Within r²SCAN, rock-salt ZrC (No. 225) (T = 600 K) (remark: metallic, and in good metals electrons carry most of the heat; by r2SCAN, their part is 40 W/(m K) at 300 K; the lattice part leaves out scattering by electrons, so may be too high) is found to have a lattice thermal conductivity of 29 W/(m·K), a lattice thermal conductivity κl in the absence of isotopic disorder of 33 W/(m·K), a κ_lat (grain size 100 nm) of 21 W/(m·K), a lattice component of thermal diffusivity of 9.9 mm²/s, a ρc_v of 2.93 MJ/(m³ K) and an anharmonic linewidth/frequency (heat-capacity-weighted, %) of 1.2.